Simulation summary

Compound, Space group, Functional, Density of electronic states g(E) within roughly 0.2 eV on either side of the Fermi level [states/eV per atom], Mean carrier speed at the Fermi energy [10⁵ m/s]
HfTiCu, I4mm, r2SCAN+SOC, 0.510, 3.393